* AgAl2CuNi2 (space group #38): r²SCAN formation energy -0.26 eV/atom
* CSe2 (space group P-3m1): PET-OMat-S (machine-learned potential) (remark: doubtful: it includes the strain energy of another functional's geometry) formation energy 1.32 eV/atom
* CoCuS4Sn (space group #74): r2SCAN+rVV10 formation energy -0.59 eV/atom
* Pt5Zn3 (space group #65): WC (remark: doubtful: it includes the strain energy of another functional's geometry) formation energy -0.44 eV/atom